First-principles data

formula; system; theory; remark; result
reaction Rh(acac)(cod)* + O* → Rh(cyclo[CH2CH2CHCHCH2CHCHCH])(acac)* + OH* on Rh(111) precovered with 5.1 O per nm²; 1.57 nm² cell, acac: acetylacetonate, cod: 1,5-cyclooctadiene; harmonic transition-state theory on optB88-vdW//rev-vdW-DF2; "the same calculation in rev-vdW-DF2 missed its lab check on clean surfaces' barriers; may be too fast, as any rise to the separated fragments isn't counted"; "log10 k_fwd (s⁻¹ per site, unit coverages) at 200 °C 0.7; log10 k_fwd (s⁻¹ per site, unit coverages) at 300 °C 2.8; log10 k_fwd (s⁻¹ per site, unit coverages) at 400 °C 4.3"
cyclo[C(CF3)CHC(CF3)OSiHO]* ring-opening to SiHOC(CF3)(CHC(CF3)(O))* over Ir(111); -; harmonic transition-state theory on r2SCAN+rVV10//rev-vdW-DF2; the same calculation in rev-vdW-DF2 missed its lab check on barriers; "log10 of the forward rate constant in s⁻¹ at 200 °C 5.1; log10 of the forward rate constant in s⁻¹ at 300 °C 6.4; log10 of the forward rate constant in s⁻¹ at 400 °C 7.4; log10 of the reverse rate constant in s⁻¹ at 300 °C 10.4"
Ti(CH3)Cl3* → Ti(CH3)Cl2* + Cl* on Si-terminated C54-TiSi2(111) with preadsorbed CH3 at 8.8 nm⁻²; surface cell area 1.36 nm²; harmonic transition-state theory on r2SCAN+rVV10//rev-vdW-DF2; "the same calculation in rev-vdW-DF2 missed its lab check on clean surfaces' barriers; the surface itself rearranges; an adsorbed state may be short-lived; it may split as it lands; the barrier may be too high, as the path starts above the reactants' lowest state; the layer rearranges into a higher form than its reference, and a lower one may exist; may include a further rebuilding of the surface; may be too fast, as any rise to the separated fragments isn't counted"; "log10 of the forward rate constant in s⁻¹ at 200 °C -10.4; log10 of the forward rate constant in s⁻¹ at 300 °C -6.7; log10 of the forward rate constant in s⁻¹ at 400 °C -4.0"
NH3(ads) → NH2(ads) + H(ads) on Al-terminated Ni2Al3(10-11); -; harmonic transition-state theory on RPBE//rev-vdW-DF2; -; "log10 of the forward rate constant in s⁻¹ at 200 °C 5.0; log10 of the forward rate constant in s⁻¹ at 300 °C 6.3; log10 of the forward rate constant in s⁻¹ at 400 °C 7.2; log10 of the backward rate constant in site⁻¹ s⁻¹ at 300 °C and unit coverages -1.7; log10 of the reaction probability per gas-surface collision at 300 °C -2.9"
MoBr4* dissociation into MoBr3* and Br* on the Si-terminated (112) surface of tetragonal MoSi2 with 7.3 preadsorbed H atoms per nm²; surface cell area 1.24 nm²; harmonic transition-state theory on r2SCAN+rVV10//rev-vdW-DF2; "the same calculation in rev-vdW-DF2 missed its lab check on clean surfaces' barriers; the surface itself rearranges; the layer rearranges into a higher form than its reference, and a lower one may exist; may be too fast, as any rise to the separated fragments isn't counted"; "log10 of the forward rate constant in s⁻¹ at 200 °C 11.8; log10 of the forward rate constant in s⁻¹ at 300 °C 11.9; log10 of the forward rate constant in s⁻¹ at 400 °C 12.0; log10 of the reactive uptake coefficient at 300 °C, excluding site blocking by the layer 0.0"
dissociation of SiH3N(C(CH3)(NCH(CH3)2))(CH(CH3)2)* into SiH2N(C(CH3)(NCH(CH3)2))(CH(CH3)2)* and H* on the Si-terminated CoSi2(111) surface; -; harmonic transition-state theory on rev-vdW-DF2; "this method missed its lab check on barriers; a lower, chelated state may have been missed"; "log10 of the forward rate constant in s⁻¹ at 200 °C 7.6; log10 of the forward rate constant in s⁻¹ at 300 °C 8.4; log10 of the forward rate constant in s⁻¹ at 400 °C 8.9"
cleavage of CH3NC(CH)N* into CH3NCCH* and N* on the Al/Cu-terminated (101) surface of θ-phase CuAl2; -; harmonic transition-state theory on RPBE//rev-vdW-DF2; the surface itself rearranges; "log10 of the forward rate constant in s⁻¹ at 200 °C 2.2; log10 of the forward rate constant in s⁻¹ at 300 °C 4.3; log10 of the forward rate constant in s⁻¹ at 400 °C 5.8; log10 of the backward rate constant in site⁻¹ s⁻¹ at 300 °C and unit coverages 10.5"
the reaction AlHF* → AlF* + H* on Al-terminated NiAl(100); -; harmonic transition-state theory on rev-vdW-DF2; this method missed its lab check on barriers; "log10 of the forward rate constant in s⁻¹ at 200 °C 9.5; log10 of the forward rate constant in s⁻¹ at 300 °C 10.2; log10 of the forward rate constant in s⁻¹ at 400 °C 10.6; log10 of the backward rate constant in site⁻¹ s⁻¹ at 300 °C and unit coverages 7.6"